Q: What does r2SCAN give for Ga2 Pd3 Sc2 (C2/m)?
A: The ε2 at 3 eV excluding the intraband (Drude) term is 14 and the ε2 at 5 eV excluding the intraband (Drude) term is 8.5.

Q: What does r2SCAN give for I3 O9 Tl2 (P-1)?
A: The conduction-band effective mass is 1.60 m_0.